Simulation summary

1. substitutional In on the Al site at the 180° domain wall lying in the (10-10) plane of wurtzite AlN, inversion boundary IDB* with zigzag structure, defect with q = 0, periodic wall area 93 Å² per defect: r2SCAN+rVV10 (remark: not checked against measurements) binding energy to the wall (positive if they attract) 0.007 eV, size of its energy difference between the two domains 0.000 eV
2. Al on the Hf sublattice paired with a missing O atom at the 180° ferroelectric domain wall on (010) in polar orthorhombic (Pca2₁) HfO2, opposite sign of tetragonal distortion in the two domains, no polar-layer offset, local Pbca structure, defect of charge +1 at fractional coordinates (0, 0, 0) and (-0.25, -0.25, 0.25) of the paraelectric parent, 3-coordinated oxygen site, wall area 53 Å² per defect: LDA on r2SCAN+rVV10 geometries (remark: not checked against measurements; the wall slides freely from some places; uncorrected for its images' field, which can attract the wall) binding energy to the wall (positive if they attract) 0.062 eV
3. substitutional H_O defect at the (010) 180° domain wall of Pca2_1 Hf0.5Zr0.5O2, with the tetragonal pattern reversed and the polar layers in register, which is locally Pbca, cations ordered in planes that alternate along c, charge +1, defect at (0.25, 0.25, 0.25) of the non-polar parent's cell, 4-fold O site, one defect per 53 Å² of wall: LDA on r2SCAN+rVV10 geometries (remark: not checked against measurements; uncorrected for its images' field, which can attract the wall) binding energy to the wall (positive if they attract) 0.000 eV, size of its energy difference between the two domains 0.006 eV
4. Ce substituting for Hf at a (011)-oriented head-to-tail 90° domain wall in ferroelectric orthorhombic HfO2 (Pca21), defect on the (0, 0, 0) site of the non-polar parent cell, charge state 0, twinned by (a,c,b) so that b and c interchange, 74 Å² of domain-wall area per defect: LDA on r2SCAN+rVV10 geometries (remark: not checked against measurements; the wall slides freely from some places) binding energy to the wall (positive if they attract) 0.118 eV
5. Y in place of Hf at the 180° domain wall on (010) in polar orthorhombic (Pca21) Hf0.5Zr0.5O2, with the tetragonal pattern reversed and the polar layers in register, which is locally Pbca, cations ordered in planes that alternate along c, charge -1, defect at (0, 0, 0) of the non-polar parent's cell, one defect per 53 Å² of wall: HSE06 on r2SCAN+rVV10 geometries (remark: not checked against measurements; uncorrected for its images' field, which can attract the wall) binding energy to the wall (positive if they attract) 0.045 eV, size of its energy difference between the two domains 0.001 eV
6. tetragonal BaTiO3 with La replacing Ba at the 180° domain wall on (100), strained to match SrTiO3 in a and b, defect carrying charge +1 at (0, 0, 0) in units of the non-polar parent's lattice vectors, sheet density of one defect per 65 Å² of wall: LDA on r2SCAN+rVV10 geometries (remark: not checked against measurements; the defect partly reverses its neighbours; uncorrected for its images' field, which can attract the wall) binding energy to the wall (positive if they attract) 0.000 eV, size of its energy difference between the two domains 0.000 eV
7. substitutional N_O defect at the (110) 180° domain wall of Pca2_1 Hf0.5Zr0.5O2, with the tetragonal pattern reversed and the polar layers in register, cations ordered in planes that alternate along c, charge -1, defect at (0.25, 0.75, 0.25) of the non-polar parent's cell, 3-fold O site, one defect per 74 Å² of wall: r2SCAN on r2SCAN+rVV10 geometries (remark: not checked against measurements; uncorrected for its images' field, which can attract the wall) binding energy to the wall (positive if they attract) -0.007 eV, size of its energy difference between the two domains 0.000 eV
8. V_O at the 180° domain wall parallel to (010) in the polar orthorhombic Pca2₁ phase of Hf0.5Zr0.5O2, with the tetragonal pattern reversed and the polar layers in register, which is locally Pbca, cations ordered in planes that alternate along c, at +1% biaxial strain across the polar axis, charge +2, defect at (0.25, 0.25, 0.25) of the non-polar parent's cell, 4-fold O site, one defect per 53 Å² of wall: HSE06 on r2SCAN+rVV10 geometries (remark: not checked against measurements; uncorrected for its images' field, which can attract the wall) binding energy to the wall (positive if they attract) 0.004 eV, size of its energy difference between the two domains 0.057 eV
9. Mg_Al–O_N pair at the 180° (21-30) domain wall in wurtzite AlN, IDB* with kinks 2.5 u.c. apart, migration step = shift of the existing kinks, q = 0, r_1 = (0.333, 0.667, 0), r_2 = (-0.333, 0.333, 0) (fractional, nonpolar parent cell), A_wall = 82 Å² per defect: r2SCAN+rVV10 (remark: not checked against measurements) binding energy to the wall (positive if they attract) 0.167 eV, size of its energy difference between the two domains 0.000 eV
10. La on the Hf sublattice paired with a missing O atom at the 180° ferroelectric domain wall on (100) in polar orthorhombic (Pca2₁) HfO2, tetragonal mode preserved across the wall, polar layers in registry, q = +1, defect pair at (0.5, 0, 0.5) and (0.25, -0.25, 0.25) in the nonpolar parent cell, 3-fold coordinated O site, one pair per 51 Å² of wall: HSE06 on r2SCAN+rVV10 geometries (remark: not checked against measurements; the defect changes its form as the wall passes; a layer can be half reversed, so the wall's places are only nominal; the wall slides freely from some places; the fixed cell favours places midway through a step; uncorrected for its images' field, which can attract the wall) binding energy to the wall (positive if they attract) 0.320 eV
11. substitutional W_Hf defect at the (010) 180° domain wall of Pca2_1 HfO2, tetragonal mode in antiphase across the wall, in-register polar layers (Pbca-like), +2 charge state, defect position (0, 0, 0) in nonpolar parent cell units, one defect every 106 Å² of wall: r2SCAN on r2SCAN+rVV10 geometries (remark: not checked against measurements; uncorrected for its images' field, which can attract the wall) binding energy to the wall (positive if they attract) -0.008 eV, size of its energy difference between the two domains 0.001 eV
12. Sc_Ga–O_N pair at the 180° (10-10) domain wall in wurtzite GaN, zigzag IDB*, q = +1, defect sites (0.333, 0.667, 0) and (0.333, 0.667, -0.5) in the nonpolar parent cell, 1 defect per 99 Å²: r2SCAN on r2SCAN+rVV10 geometries (remark: not checked against measurements; uncorrected for its images' field, which can attract the wall) binding energy to the wall (positive if they attract) -0.018 eV, size of its energy difference between the two domains 0.300 eV
13. Al vacancy at the 180° domain wall on (11-20) in wurtzite AlN, wall: armchair IDB, defect charge: -3, wall area per defect: 107 Å²: r2SCAN+rVV10 (remark: not checked against measurements; uncorrected for its images' field, which can attract the wall) binding energy to the wall (positive if they attract) 0.412 eV, size of its energy difference between the two domains 0.000 eV
14. Al on the Zr sublattice paired with a missing O atom at the 180° ferroelectric domain wall on (010) in polar orthorhombic (Pca2₁) ZrO2, tetragonal mode preserved across the wall, polar layers in registry, q = +1, defect pair at (0, 0, 0) and (-0.25, -0.25, 0.25) in the nonpolar parent cell, 3-fold coordinated O site, one pair per 54 Å² of wall: PBEsol on r2SCAN+rVV10 geometries (remark: not checked against measurements; the wall slides freely from some places; uncorrected for its images' field, which can attract the wall) binding energy to the wall (positive if they attract) 0.960 eV
15. N in place of O at the 180° domain wall on (100) in polar orthorhombic (Pca21) HfO2, with the tetragonal pattern reversed and the polar layers in register, charge -1, defect at (0.25, 0.25, 0.25) of the non-polar parent's cell, 4-fold O site, one defect per 51 Å² of wall: LDA on r2SCAN+rVV10 geometries (remark: not checked against measurements; uncorrected for its images' field, which can attract the wall) binding energy to the wall (positive if they attract) -0.006 eV, size of its energy difference between the two domains 0.002 eV
16. substitutional O on the N site at the 180° domain wall lying in the (10-10) plane of wurtzite AlN, zigzag polarity inversion boundary (IDB*), +4% biaxial strain normal to [0001], defect charge +1 e, one defect for every 94 Å² of boundary: r2SCAN+rVV10 (remark: not checked against measurements; uncorrected for its images' field, which can attract the wall) binding energy to the wall (positive if they attract) 0.098 eV, size of its energy difference between the two domains 0.000 eV
17. Zr in place of Nb at the 180° domain wall on (11-20) in R3c LiNbO3, the Y wall, charge -1, defect at (0, 0, 0) of the non-polar parent's rhombohedral cell, one defect per 82 Å² of wall: r2SCAN+rVV10 (remark: not checked against measurements; uncorrected for its images' field, which can attract the wall) binding energy to the wall (positive if they attract) 0.073 eV, size of its energy difference between the two domains 0.000 eV
18. substitutional Ti_Hf defect at the (010) 180° domain wall of Pca2_1 HfO2, tetragonal mode in antiphase across the wall, in-register polar layers (Pbca-like), 0 charge state, defect position (0, 0, 0) in nonpolar parent cell units, one defect every 53 Å² of wall: r2SCAN+rVV10 (remark: not checked against measurements) binding energy to the wall (positive if they attract) -0.002 eV, size of its energy difference between the two domains 0.000 eV
19. La in place of Hf at the 180° domain wall on (110) in polar orthorhombic (Pca21) Hf0.5Zr0.5O2, with the tetragonal pattern reversed and the polar layers in register, cations ordered in planes that alternate along c, charge -1, defect at (0, 0, 0) of the non-polar parent's cell, one defect per 74 Å² of wall: HSE06 on r2SCAN+rVV10 geometries (remark: not checked against measurements; the wall slides freely from some places; the wall is held partway through a step, so it depends on the defects' spacing; uncorrected for its images' field, which can attract the wall) binding energy to the wall (positive if they attract) 0.100 eV
20. Y in place of Zr at the 180° domain wall on (010) in polar orthorhombic (Pca21) ZrO2, with the tetragonal pattern reversed and the polar layers in register, which is locally Pbca, charge -1, defect at (0, 0, 0) of the non-polar parent's cell, one defect per 54 Å² of wall: r2SCAN+rVV10 (remark: not checked against measurements; uncorrected for its images' field, which can attract the wall) binding energy to the wall (positive if they attract) 0.042 eV, size of its energy difference between the two domains 0.000 eV
21. O vacancy at the 180° domain wall on (21-30) in wurtzite ZnO, kinked IDB*, kink spacing 2½ cells, migrating by kink motion, charge state 0, one defect per 89 Å² of wall: r2SCAN on r2SCAN+rVV10 geometries (remark: not checked against measurements) binding energy to the wall (positive if they attract) 0.104 eV, size of its energy difference between the two domains 0.001 eV
22. V_O at the 180° domain wall parallel to (100) in the polar orthorhombic Pca2₁ phase of HfO2, defect of charge +2 at the 4-coordinated O site (0.25, 0.25, 0.25) in paraelectric parent coordinates, one per 51 Å² of wall, tetragonal pattern unreversed, polar layers unshifted: HSE06 on r2SCAN+rVV10 geometries (remark: not checked against measurements; the fixed cell favours places midway through a step; uncorrected for its images' field, which can attract the wall) binding energy to the wall (positive if they attract) 0.290 eV
23. Pb vacancy at the 180° domain wall on (100) in tetragonal PbTiO3, strained to match SrTiO3 in a and b, defect carrying charge -2 at (0, 0, 0) in units of the non-polar parent's lattice vectors, sheet density of one defect per 65 Å² of wall: LDA on r2SCAN+rVV10 geometries (remark: not checked against measurements; uncorrected for its images' field, which can attract the wall) binding energy to the wall (positive if they attract) 0.198 eV, size of its energy difference between the two domains 0.000 eV
24. substitutional Hf on the Al site at the 180° domain wall lying in the (21-30) plane of wurtzite AlN, defect of charge +1, one per 82 Å² of domain wall, +2% biaxial strain at right angles to the polar axis, IDB* advancing by moving its pre-existing kinks (one every 2½ cells): LDA on r2SCAN+rVV10 geometries (remark: not checked against measurements; uncorrected for its images' field, which can attract the wall) binding energy to the wall (positive if they attract) 0.112 eV, size of its energy difference between the two domains 0.000 eV
25. substitutional Mg on the Al site at the 180° domain wall lying in the (10-10) plane of wurtzite AlN, zigzag polarity inversion boundary (IDB*), +2% biaxial strain normal to [0001], defect charge -1 e, one defect for every 93 Å² of boundary: PBEsol on r2SCAN+rVV10 geometries (remark: not checked against measurements; uncorrected for its images' field, which can attract the wall) binding energy to the wall (positive if they attract) 0.113 eV, size of its energy difference between the two domains 0.000 eV
26. Sr on the Hf sublattice paired with a missing O atom at the 180° ferroelectric domain wall on (010) in polar orthorhombic (Pca2₁) Hf0.5Zr0.5O2, unchanged tetragonal pattern, no offset of the polar layers, alternating (001) cation layers, defect complex of charge 0 at (0, 0, 0) and (0.25, -0.25, 0.25) in the nonpolar parent's unit cell, 3-coordinated O site, one complex per 53 Å² of domain wall: r2SCAN on r2SCAN+rVV10 geometries (remark: not checked against measurements; the defect partly reverses its neighbours; the defect changes its form as the wall passes; a layer can be half reversed, so the wall's places are only nominal; the wall slides freely from some places; a lower form on the path isn't counted) binding energy to the wall (positive if they attract) 0.459 eV
27. substitutional Li on the Zn site at the 180° domain wall lying in the (10-10) plane of wurtzite ZnO, inversion boundary IDB* with zigzag structure, defect with q = -1, periodic wall area 101 Å² per defect: r2SCAN on r2SCAN+rVV10 geometries (remark: not checked against measurements; uncorrected for its images' field, which can attract the wall) binding energy to the wall (positive if they attract) 0.066 eV, size of its energy difference between the two domains 0.000 eV
28. P in place of N at the 180° domain wall on (10-10) in wurtzite AlN, the zigzag inversion boundary IDB*, charge 0, one defect per 93 Å² of wall: PBEsol on r2SCAN+rVV10 geometries (remark: not checked against measurements) binding energy to the wall (positive if they attract) 0.027 eV, size of its energy difference between the two domains 0.000 eV
29. substitutional Nb_Hf defect at the (010) 180° domain wall of Pca2_1 HfO2, tetragonal mode in antiphase across the wall, in-register polar layers (Pbca-like), +1 charge state, defect position (0, 0, 0) in nonpolar parent cell units, one defect every 53 Å² of wall: PBEsol on r2SCAN+rVV10 geometries (remark: not checked against measurements; uncorrected for its images' field, which can attract the wall) binding energy to the wall (positive if they attract) -0.005 eV, size of its energy difference between the two domains 0.000 eV
30. substitutional Cr on the Al site at the 180° domain wall lying in the (21-30) plane of wurtzite AlN, kinked IDB*, kink spacing 2½ cells, migrating by kink motion, charge state 0, one defect per 82 Å² of wall: PBEsol on r2SCAN+rVV10 geometries (remark: not checked against measurements) binding energy to the wall (positive if they attract) 0.229 eV, size of its energy difference between the two domains 0.000 eV
31. substitutional F on the O site at the (101)-oriented head-to-tail 90° domain wall of tetragonal PbTiO3, +1 charge state, defect on the (0.5, 0, 0.5) site of the nonpolar parent phase's unit cell, one defect for every 89 Å² of wall: r2SCAN+rVV10 (remark: not checked against measurements; the periodic cell distorts the wall's potential step; uncorrected for its images' field, which can attract the wall) binding energy to the wall (positive if they attract) 0.073 eV, size of its energy difference between the two domains 0.001 eV
32. interstitial proton bonded to nitrogen at a (11-20)-oriented 180° domain wall of wurtzite AlN, wall: armchair IDB, defect charge: +1, wall area per defect: 107 Å²: r2SCAN+rVV10 (remark: not checked against measurements; the defect partly reverses its neighbours; uncorrected for its images' field, which can attract the wall) binding energy to the wall (positive if they attract) 0.450 eV, size of its energy difference between the two domains 0.000 eV